| compound | space group | case | functional | remark | result |
|---|---|---|---|---|---|
| SiGe | R3m | C substituting for Ge (next to 1 Ge and 3 Si), 25% C | GGA-PBEsol | - | computed HOMO-LUMO gap 0.000 eV |
| ordered Ga0.6Al0.4P0.2As0.8 | R3m, no. 160 | S incorporated on the As sublattice (S_{As}) (site 4 of 4), 25% S doping | GGA-PBEsol | - | computed HOMO-LUMO gap 0.000 eV |
| wurtzite indium(III) antimonide | - | Te incorporated on the Sb sublattice (Te_{Sb}), 12.5% Te doping | GGA-PBE | - | computed HOMO-LUMO gap 0.000 eV |
| Ge6Si | C2/m, no. 12 | neutral Si vacancy (V_{Si}), 56 atoms/cell | PW91 | - | computed HOMO-LUMO gap 0.000 eV |
| GeSi2O6 | C2 | N substituting for O (site 1 of 3), 16.7% N | HSE06@PBE | - | computed HOMO-LUMO gap 2.655 eV; total spin magnetic moment of the cell 1 μ_B; largest local magnetic moment (spin contribution) 0.299 μ_B |
| Zn3Al2SnO8 | Cm | Pb substituting for Al (site 2 of 2), 1 in 4 | AM05+U | - | computed HOMO-LUMO gap 0.000 eV |
| GaCrS2Br2 | Pmm2, no. 25 | Hg incorporated on the Ga sublattice (Hg_{Ga}), 25% Hg doping | LDA | - | computed HOMO-LUMO gap 0.000 eV |
| Li4PbSe2I2 | P4/mmm | Sb substituting for Se, 25% Sb | HSE06+D3(BJ) | - | computed HOMO-LUMO gap 0.993 eV; total spin magnetic moment of the cell 1 μ_B; largest local magnetic moment (spin contribution) 0.268 μ_B |
| ordered PbZr0.5Ti0.5O3 | Pm, no. 6 | neutral O vacancy (V_{O}) (next to 2 Zr), 30 atoms/cell | B3LYP | - | computed HOMO-LUMO gap 1.859 eV |
| SnGe2Se2Te | P3m1, no. 156 | P incorporated on the Se sublattice (P_{Se}) (6-fold site), 25% P doping | GGA-PBE | - | computed HOMO-LUMO gap 0.000 eV |
| mohite (dicopper tin trisulfide) | - | P incorporated on the S sublattice (P_{S}) (site 1 of 3), 5.56% P doping | GGA-PBE | - | computed HOMO-LUMO gap 0.000 eV |
| Zn5MgO6 | P3m1, no. 156 | neutral Li interstitial (Li_{i}), 36 atoms/cell | GGA-PBE | - | computed HOMO-LUMO gap 0.000 eV |
| Al3PAsSb | P3m1, no. 156 | Se incorporated on the P sublattice (Se_{P}), 1 out of 4 | mBJ | - | computed HOMO-LUMO gap 0.000 eV |
| ordered In0.8Ga0.2As0.4Sb0.6 | Cm, no. 8 | Al incorporated on the In sublattice (Al_{In}) (site 3 of 4), 1 out of 12 | GGA-PBEsol | - | computed HOMO-LUMO gap 0.000 eV |
| Y4As2S3 | P-6m2, no. 187 | Zr incorporated on the Y sublattice (Zr_{Y}) (6-fold site), 1 out of 12 | LDA | - | computed HOMO-LUMO gap 0.000 eV |
| β-lithium antimonide | - | neutral Li vacancy (V_{Li}) (next to 8 Li), 32 atoms/cell | PBE0 | - | computed HOMO-LUMO gap 0.000 eV |
| ordered Mo0.5W0.5Se2 | P-6m2, no. 187 | neutral W vacancy (V_{W}), 24 atoms/cell | HSE03 | doubtful: the moment doesn't fit the electron count, so bands are partly filled on this k-mesh | computed HOMO-LUMO gap 0.000 eV; total spin magnetic moment of the cell 1.5 μ_B; largest local magnetic moment (spin contribution) 0.161 μ_B |
| Ga6PAs2Sb3 | Pm, no. 6 | neutral Ga vacancy (V_{Ga}) (site 4 of 6), 24 atoms/cell | RPBE | - | computed HOMO-LUMO gap 0.000 eV |
| ordered GaTe0.75Se0.25 | P3m1, no. 156 | at a (0001) biaxial strain of +2.25% | PBE+D4 | - | computed HOMO-LUMO gap 0.189 eV |
| Ge3Si4 | R3m, no. 160 | P incorporated on the Si sublattice (P_{Si}) (site 3 of 8), 12.5% P doping | r²SCAN | - | computed HOMO-LUMO gap 0.000 eV |
| InGa3AlAs5 | P1 | - | LDA | - | computed HOMO-LUMO gap 0.021 eV |
| naumannite (silver(I) selenide) | - | Bi incorporated on the Se sublattice (Bi_{Se}), 1 out of 8 | SCAN | - | computed HOMO-LUMO gap 0.000 eV |
| Ag3Ca3P2As | P3, no. 143 | - | rev-vdW-DF2 | - | computed HOMO-LUMO gap 0.027 eV |
| In6P3As2Sb | P1, no. 1 | neutral As self-interstitial (As_{i}), 24 atoms/cell | revTPSS | - | computed HOMO-LUMO gap 0.000 eV |